First-principles data

r2SCAN+rVV10 run on one Si atom on free-standing graphene with a divacancy (remark: barely checked against measurements; bonds of the sheet break open) finished: relative stability vs an adatom on the pristine sheet at the deepest site (negative = more stable) = -7.67 eV